Task: estimate the transition-state theory on r²SCAN+rVV10 result for the reaction [C4H9S]* + MoO2Cl2 → Cl* + [C4H9S]MoO2Cl at a full inhibitor layer of butanethiol (bound by BuSH → C4H9S* + ½ H2; 5.7 per nm²), less one molecule per cell, on 0.25 ML O(hcp)/Ru(0001) in the (2×2) phase (1.76 nm² slab cell, gas phase at 10 Pa) (remark: not checked against measurements; from a constrained structure, not a true saddle; the reference layer relaxed to a lower form; the top may be a constrained point on the way into the layer; with estimated vibrations).
Answer: Arrhenius activation energy of the reaction from the adsorbed state (400 °C) 0.55 eV, log10 of the prefactor of the reaction from the adsorbed state in s⁻¹ (400 °C) 12.8, log10 of the rate constant of the reaction from the adsorbed state in s⁻¹ (400 °C) 8.7, log10 of the reverse rate constant in s⁻¹ (400 °C) 9.2 and log10 of the reaction probability per collision (400 °C) -6.6

Task: estimate the transition-state theory on optB88-vdW//r²SCAN+rVV10 result for the reaction HfI4 → HfI3* + I* at a full inhibitor layer of aniline (bound by aniline → C6H6N* + ½ H2; 2.7 per nm²) on clean W(110) surface (1.48 nm² slab cell, gas phase at 10 Pa) (remark: not checked against measurements; a higher saddle may lie on the way; with estimated vibrations).
Answer: Arrhenius activation energy of the reaction from the adsorbed state (250 °C) 0.32 eV, log10 of the rate constant of the reaction from the adsorbed state in s⁻¹ (250 °C) 10.1, log10 of the reverse rate constant in s⁻¹ (250 °C) 6.6 and log10 of the forward rate per site in s⁻¹, ignoring the reverse reaction (250 °C) 3.9

Task: estimate the transition-state theory on ωB97M-V//r²SCAN+rVV10 result for the reaction Mo(CO)6 → Mo(CO)5* + CO on fluorine-functionalized amorphous HfO2 at a coverage of 6.7 F/nm² (1.19 nm² slab cell, gas phase at 10 Pa) (remark: r2SCAN+rVV10 missed its lab check on sticking probabilities; includes a rearrangement of the surface; one patch of a glass that a learned potential made; the slab has a lower form).
Answer: Arrhenius activation energy of the reaction from the adsorbed state (250 °C) 1.47 eV and log10 of the rate constant of the reaction from the adsorbed state in s⁻¹ (250 °C) -1.2

Task: estimate the transition-state theory on rev-vdW-DF2//r²SCAN+rVV10 result for the reaction InMe3 → InMe2* + Me* (InMe3 = trimethylindium) at a full inhibitor layer of butanethiol (bound by BuSH → C4H9S* + ½ H2; 5.9 per nm²) on clean Mo(110) surface (1.54 nm² slab cell, gas phase at 10 Pa) (remark: not checked against measurements; from a constrained structure, not a true saddle; the inhibitors move aside, over an unknown barrier; the top may be a constrained point on the way into the layer; with estimated vibrations).
Answer: Arrhenius activation energy of the reaction from the adsorbed state (250 °C) 2.62 eV, log10 of the rate constant of the reaction from the adsorbed state in s⁻¹ (250 °C) -13.2, log10 of the reverse rate constant in s⁻¹ (250 °C) 5.5 and log10 of the forward rate per site in s⁻¹, ignoring the reverse reaction (250 °C) -22.8